Task: estimate the PBEsol result for a Na$_{\mathrm{Rb}}$ center in MnRb$_{2}$Se$_{2}$ [Ibam] (1 in 12) (remark: not the ground state).
Answer: substitution energy E$_{sub}$ 0.52 eV

Task: estimate the r2SCAN+rVV10 result for an As$_{\mathrm{Bi}}$ center in BiPbO$_{2}$Cl [P2$_{1}$/m] (1 in 8).
Answer: substitution energy E$_{sub}$ 0.79 eV

Q: What does WC give for a Hg$_{\mathrm{Al}}$ center (site 3 of 8) in Al$_{8}$MoTaTi$_{2}$ [Pmm2] (1 in 16) (remark: doubtful: it includes the strain energy of another functional's geometry)?
A: The substitution energy E$_{sub}$ is 0.61 eV.

Q: What does OFR2 give for Pb substituting for Ag in Ag2GeS3 [Cm] (1 in 12) (remark: doubtful: it includes the strain energy of another functional's geometry)?
A: The substitution energy E$_{sub}$ is 0.24 eV.

Task: estimate the PET-MAD-S 1.6+D3(BJ) (machine-learned potential) result for a Bi$_{\mathrm{Cd}}$ center in ordered Cd$_{0.25}$Hg$_{0.5}$Zn$_{0.25}$S [P3m1] (1 in 4).
Answer: substitution energy E$_{sub}$ 1.84 eV

Task: estimate the r2SCAN+D3(BJ)-ATM result for a P$_{\mathrm{N}}$ center (site 1 of 4) in GeSiN$_{2}$O [Pc] (1 in 16) (remark: doubtful: it includes the strain energy of another functional's geometry).
Answer: substitution energy E$_{sub}$ 3.83 eV

Task: estimate the r2SCAN+D3(BJ)-ATM+SOC result for a Sn$_{\mathrm{Si}}$ center in Ta$_{5}$B$_{2}$Si [Fmmm] (1 in 4).
Answer: substitution energy E$_{sub}$ 2.63 eV

Task: estimate the PBEsol result for an As$_{\mathrm{Sn}}$ center (site 5 of 6) in Sn$_{3}$Ge$_{3}$Si [Cm] (1 in 18).
Answer: substitution energy E$_{sub}$ 0.48 eV